At the DFT (PBEsol) level, the band of the O-H stretch of OH bonded to Si (the higher in wavenumber of 2 such; one mode per cell) at the reacting site after the step O-SiMe3* + Al2Me6 → O-Al2Me5* + SiMe4 (earlier: SiMe3(NMe2) binds at O-H and loses NMe2 as HNMe2) on α-cristobalite SiO2(101) surface with 4.9 single silanol groups per nm² (1.6 nm² surface cell) (remark: not checked against measurements; the product may have lower forms; rough, from few k-points) shows an infrared intensity (per cell, summed over both in-plane directions) of 13 km/mol.
According to DFT (PBEsol), the band of the Si-H stretch of SiH3 bonded to Si (one mode per cell) at the reacting site after the step Si2H6(g) → Si2H5* + H* (at two neighbouring top atoms (bare Si and bare Si)) on Si(111) surface with all other sites capped by H (1.2 nm² surface cell) (remark: not checked against measurements; the product may have lower forms; rough, from few k-points) has an infrared intensity (per cell, summed over both in-plane directions) of 70 km/mol.